formula  system  theory  remark  result
wurtzite AlN with Y on 16.7% of the cation sites  (0001) film at -2% biaxial strain, one quasi-random Al40Y8N48 cell, uniform polarization reversal through the layered hexagonal structure  HSE06 on r2SCAN+rVV10 geometries  not checked against measurements  ferroelectric switching barrier 524.9 meV per formula unit
wurtzite GaN with Gd on 4.17% of the cation sites  stress-free, one quasi-random Ga46Gd2N48 cell, uniform polarization reversal through the layered hexagonal structure  r2SCAN+rVV10  not checked against measurements  ferroelectric switching barrier 458.9 meV per formula unit; ΔE between final and initial polarization states, E_final − E_initial, with dopants kept on their original sites 0.0 meV per formula unit
wurtzite GaN with Be on 6.25% of the cation sites and compensating vacancies on 2.08% of the N sites  stress-free, one quasi-random Ga45Be3N47 cell, uniform polarization reversal through the layered hexagonal structure  LDA  not checked against measurements  ferroelectric switching barrier 442.5 meV per formula unit; ΔE between final and initial polarization states, E_final − E_initial, with dopants kept on their original sites 18.3 meV per formula unit; switched charge density along c divided by two (Ps) 135.6 μC/cm2
wurtzite Ga0.75Sc0.25N with 2.08% Lu on the cation sublattice  stress-free, one Ga35Sc12LuN48 SQS, homogeneous ferroelectric reversal along the path through the layered-hexagonal nonpolar reference  HSE06 on r2SCAN+rVV10 geometries  not checked against measurements  ferroelectric switching barrier 264.7 meV per formula unit
wurtzite ZnO with 16.7% Mg on the cation sublattice  (0001) layer under equibiaxial strain of -1%, one Zn40Mg8O48 special quasi-random cell, domain-wall-free polarity inversion through the h-BN-like layered structure  r²SCAN  not checked against measurements  ferroelectric switching barrier 280.6 meV per formula unit; ΔE between final and initial polarization states, E_final − E_initial, with dopants kept on their original sites -0.1 meV per formula unit
cation-codoped polar orthorhombic Hf0.5Zr0.5O2 containing Lu (12.5% of cation sites) and Ta (12.5% of cation sites)  zero stress, one Hf12Zr12Lu4Ta4O64 SQS supercell, coherent switching, oxygen moving across the cation planes, Pbcm pathway  GGA-PBEsol  not checked against measurements  ferroelectric switching barrier 145.6 meV per formula unit; ΔE between final and initial polarization states, E_final − E_initial, with dopants kept on their original sites -0.3 meV per formula unit; switched charge density along c divided by two (Ps) 66.9 μC/cm2
cation-codoped polar orthorhombic ZrO2 containing Gd (12.5% of cation sites) and Nb (12.5% of cation sites)  zero stress, one Zr24Gd4Nb4O64 SQS supercell, coherent switching, oxygen moving across the cation planes, Pbcm pathway  r2SCAN+rVV10  not checked against measurements  ferroelectric switching barrier 108.9 meV per formula unit; ΔE between final and initial polarization states, E_final − E_initial, with dopants kept on their original sites 0.9 meV per formula unit; switched charge density along c divided by two (Ps) 66.8 μC/cm2
Hf0.5Zr0.5O2:Ge (Pca2₁, Ge on 6.25% of cation sites)  (001)-oriented film at 0% epitaxial strain, biaxial, one Hf15Zr15Ge2O64 special quasirandom structure, uniform switching through the Pbcm phase, oxygen ions passing through the cation planes  r2SCAN+rVV10  not checked against measurements  ferroelectric switching barrier 164.8 meV per formula unit; ΔE between final and initial polarization states, E_final − E_initial, with dopants kept on their original sites 0.8 meV per formula unit; switched charge density along c divided by two (Ps) 77.1 μC/cm2
wurtzite ZnO with 25% Be on the cation sublattice  stress-free, one Zn36Be12O48 SQS, homogeneous ferroelectric reversal along the path through the layered-hexagonal nonpolar reference  GGA-PBEsol  not checked against measurements  ferroelectric switching barrier 184.0 meV per formula unit; ΔE between final and initial polarization states, E_final − E_initial, with dopants kept on their original sites -2.7 meV per formula unit; switched charge density along c divided by two (Ps) 92.8 μC/cm2
polar orthorhombic (Pca21) HfO2 with Ba on 3.12% of the cation sites and compensating vacancies on 1.56% of the O sites  (001) film at -3% biaxial strain, one quasi-random Hf31BaO63 cell, uniform polarization reversal through the tetragonal structure  HSE06 on r2SCAN+rVV10 geometries  not checked against measurements  ferroelectric switching barrier 98.8 meV per formula unit
Hf0.25Zr0.75O2:Ce (Pca2₁, Ce on 6.25% of cation sites)  unstressed, one Zr23Hf7Ce2O64 SQS, uniform polarization inversion, polar → tetragonal → reversed polar  HSE06 on r2SCAN+rVV10 geometries  not checked against measurements  ferroelectric switching barrier 39.5 meV per formula unit
HfO2:Sn (Pca2₁, Sn on 18.8% of cation sites)  zero stress, one Hf26Sn6O64 SQS supercell, coherent switching, oxygen moving across the cation planes, Pbcm pathway  r2SCAN+rVV10  not checked against measurements  ferroelectric switching barrier 163.5 meV per formula unit; ΔE between final and initial polarization states, E_final − E_initial, with dopants kept on their original sites 1.0 meV per formula unit; switched charge density along c divided by two (Ps) 73.4 μC/cm2
wurtzite AlN co-doped with Mg (8.33% of cation sites) and Ti (8.33% of cation sites)  stress-free, one Al40Mg4Ti4N48 SQS, homogeneous ferroelectric reversal along the path through the layered-hexagonal nonpolar reference  r2SCAN+rVV10  not checked against measurements  ferroelectric switching barrier 143.7 meV per formula unit; ΔE between final and initial polarization states, E_final − E_initial, with dopants kept on their original sites 5.8 meV per formula unit; switched charge density along c divided by two (Ps) 129.0 μC/cm2
wurtzite GaN with 8.33% Sc on the cation sublattice  (0001) thin film, +2% epitaxial strain, one Ga44Sc4N48 SQS supercell, lowest unconstrained path found for ferroelectric switching of 48 f.u.  r²SCAN  not checked against measurements  ferroelectric switching barrier 96.4 meV per formula unit
polar orthorhombic (Pca21) Hf0.5Zr0.5O2 with Ga on 6.25% of the cation sites and compensating vacancies on 1.56% of the O sites  (111) film at 0% biaxial strain, one quasi-random Hf15Zr15Ga2O63 cell, uniform polarization reversal with the polar and spacer layers swapping roles  r²SCAN  not checked against measurements  ferroelectric switching barrier 41.3 meV per formula unit; ΔE between final and initial polarization states, E_final − E_initial, with dopants kept on their original sites 20.0 meV per formula unit; switched charge density along c divided by two (Ps) 42.6 μC/cm2
cation-codoped polar orthorhombic Hf0.5Zr0.5O2 containing Ca (6.25% of cation sites) and Nb (12.5% of cation sites)  unstressed, one Hf13Zr13Nb4Ca2O64 SQS, uniform polarization inversion, polar → tetragonal → reversed polar  r²SCAN  not checked against measurements; the tetragonal structure is no minimum here, so the path may pass by others  ferroelectric switching barrier 43.8 meV per formula unit; ΔE between final and initial polarization states, E_final − E_initial, with dopants kept on their original sites -17.1 meV per formula unit; switched charge density along c divided by two (Ps) 50.8 μC/cm2
cation-codoped polar orthorhombic ZrO2 containing Al (3.12% of cation sites) and Ta (3.12% of cation sites)  fully relaxed, one Zr30AlTaO64 SQS, lowest unconstrained polarization switching pathway found for 32 f.u.  r²SCAN  not checked against measurements  ferroelectric switching barrier 19.3 meV per formula unit
wurtzite AlN with In on 33.3% of the cation sites  (0001) film at -3% biaxial strain, one quasi-random Al32In16N48 cell, lowest unconstrained path found for polarization reversal in 48 formula units  r²SCAN  not checked against measurements  ferroelectric switching barrier 92.8 meV per formula unit
Sr-substituted polar orthorhombic ZrO2 with Sr on 3.12% of cation sites and 1.56% of the O sites vacant to compensate it  film orientation (001), biaxial strain 0%, one Zr31SrO63 SQS, switching path: uniform, polar ↔ spacer layer swap  LDA  not checked against measurements  ferroelectric switching barrier 44.1 meV per formula unit; ΔE between final and initial polarization states, E_final − E_initial, with dopants kept on their original sites 22.4 meV per formula unit; switched charge density along c divided by two (Ps) 51.4 μC/cm2
Ca-substituted polar orthorhombic Hf0.5Zr0.5O2 with Ca on 3.12% of cation sites and 1.56% of the O sites vacant to compensate it  film orientation (111), biaxial strain -2%, one Zr16Hf15CaO63 SQS, switching path: uniform, via tetragonal  HSE06 on r2SCAN+rVV10 geometries  not checked against measurements; the tetragonal structure is distorted  ferroelectric switching barrier 41.4 meV per formula unit
oxygen-deficient, lanthanum-doped HfO2 in the polar Pca21 structure (compensating vacancies on 1.56% of O sites, dopants on 6.25% of cation sites and filling adjacent cation layers one by one along the c axis)  zero stress, Hf30La2O63 supercell, homogeneous switching with the polar and spacer layers exchanging roles  r2SCAN+rVV10  not checked against measurements  ferroelectric switching barrier 84.3 meV per formula unit; ΔE between final and initial polarization states, E_final − E_initial, with dopants kept on their original sites 14.3 meV per formula unit; switched charge density along c divided by two (Ps) 49.4 μC/cm2
polar orthorhombic (Pca21) ZrO2 with Mn on 9.38% of the cation sites and compensating vacancies on 4.69% of the O sites  stress-free, one quasi-random Zr29Mn3O61 cell, uniform polarization reversal through the tetragonal structure  HSE06 on r2SCAN+rVV10 geometries  not checked against measurements; a more distorted form of the stress-free polar phase is lower; probably an upper bound; an electronic state is unsure; the tetragonal structure is no minimum here, so the path may pass by others  ferroelectric switching barrier 15.0 meV per formula unit
Al,Ti-codoped polar orthorhombic (Pca2_1) HfO2 with Al on 12.5% and Ti on 6.25% of the cation sites and compensating vacancies on 3.12% of the O sites  unstressed, one Hf26Al4Ti2O62 SQS, uniform polarization inversion, polar → tetragonal → reversed polar  LDA  not checked against measurements; the polar phase is strongly distorted; includes an atom's hop to another site; the tetragonal structure is distorted  ferroelectric switching barrier 13.3 meV per formula unit; ΔE between final and initial polarization states, E_final − E_initial, with dopants kept on their original sites -0.9 meV per formula unit; switched charge density along c divided by two (Ps) 36.4 μC/cm2
wurtzite Al0.83Sc0.17N with 8.33% In on the cation sublattice  stress-free, one Al36Sc8In4N48 SQS, homogeneous ferroelectric reversal along the path through the layered-hexagonal nonpolar reference  r²SCAN  not checked against measurements  ferroelectric switching barrier 194.1 meV per formula unit; ΔE between final and initial polarization states, E_final − E_initial, with dopants kept on their original sites 2.8 meV per formula unit; switched charge density along c divided by two (Ps) 122.1 μC/cm2